{"formula": "Ti2SiO6", "sg": "C2", "xc": "rigid-ion Morse (force field)", "volume [Å^3/atom]": 16.6}
{"formula": "InAlO3", "sg": "R32", "xc": "optB88-vdW", "calculated Eg [eV]": 2.16}
{"formula": "ZrWMo4N6", "sg": "P3m1", "case": "+1.5% uniaxial strain along [1-100]", "xc": "DFT (PBEsol)", "DOS near EF (about ±0.4 eV) [states/eV per atom]": 0.418, "ΔE vs. the undeformed cell [meV per atom]": 3.193, "tension-positive uniaxial stress [GPa]": 6.912}
{"formula": "HfW2VO8", "sg": "P-4m2", "case": "on the lattice of HfTi2VO8", "xc": "DFT (PBEsol)", "magnetization M [μB/atom]": 0.06}
{"formula": "NbWS4", "sg": "Cm", "case": "+2.4% biaxial strain in the (100) plane, other dimensions held", "xc": "PBE+D3(BJ)", "DOS near EF (about ±0.2 eV) [states/eV per atom]": 0.429, "ΔE vs. the undeformed cell [meV per atom]": 16.08, "half-trace of the in-plane stress tensor (compression negative) [GPa]": 5.957}
{"formula": "ordered W0.5Mo0.5O3", "sg": "Cmm2", "xc": "DFT (PBEsol)", "volume [Å^3/atom]": 13.9}
{"formula": "ZnS", "sg": "P63/mmc", "xc": "DFT (PBEsol)", "energy per atom referenced to form 1 in space group P63mc [meV per atom]": 292.6}
{"formula": "Hf3NbO8", "sg": "Pm-3m", "case": "+1.5% biaxial strain in the (001) plane", "xc": "r2SCAN meta-GGA", "remark": "doubtful: the average over energy may be far from the value at the Fermi level itself, and can even change the other way", "DOS near EF (about ±0.4 eV) [states/eV per atom]": 0.334}